Crystal; System; Method; Remark; HOMO offset relative to the polar Pca2_1 film, with levels aligned at the anions [eV]; ΔE_CBM vs polar Pca21 film (anion alignment) [eV]
antipolar orthorhombic (Pbca) HfO2 with La on 6.25% of the cation sites and Nb on 6.25% of the cation sites; clamped to the polar phase's (001) plane at -2% biaxial strain, in its own lowest orientation, one quasi-random Hf28La2Nb2O64 cell; HSE06 on r2SCAN+rVV10 geometries; not checked against measurements; -0.06; -0.16